compound  symmetry  method  result
ZrVMo2Si4  Pmm2  WC  DOS within ~0.2 eV of E_F 0.593 states/eV per atom
InGaY2N4  P-42m  DFT-PBEsol  calculated minimum vertical band gap 0.381 eV
MgSnO2  P4/nmm  rev-vdW-DF2  heat of formation -2.0 eV/atom
ZrHf2NbN4  Cmmm  DFT-PBE  DOS within ~0.2 eV of E_F 0.363 states/eV per atom